Formula & Space group & Method & Result \\
\hline
Ti3Mn3SiAs2 & P-62m & r2SCAN + spin-orbit coupling & magnetic anisotropy energy density -0.22 MJ/m³; magnetic anisotropy ΔE -0.061 meV per magnetic atom; spin magnetization 0.67 T \\
E-type europium disilicate & #62 & DFT (r2SCAN) & volume 13.4 Å3/atom \\